When neutral S(i) in ordered La3AsSe0.5S1.5 in #12 (periodic cell with 36 atoms) is calculated with r2SCAN+SOC, the mean density of states in a window of roughly ±0.4 eV centred on E_F is 0.391 states/eV per atom.
When Ga(Ge) in WVGeSi3 in #99 (1/4 substitution) is calculated with DFT (PBEsol), the mean density of states in a window of roughly ±0.4 eV centred on E_F is 0.343 states/eV per atom.
We ran DFT (PBEsol) on Zr(Eu) in Al4IrEuSi2 in #123 (1/4 substitution) and found that its mean density of states in a window of roughly ±0.4 eV centred on E_F is 0.491 states/eV per atom, its spin polarization near E_F is 42.20 %, its total spin magnetic moment of the cell is 20.6 Bohr magnetons and its largest atomic spin magnetic moment is 6.758 Bohr magnetons.
We ran revTPSS on ordered W0.5Mo0.5PSb in #8 and found that its mean density of states in a window of roughly ±0.4 eV centred on E_F is 0.283 states/eV per atom.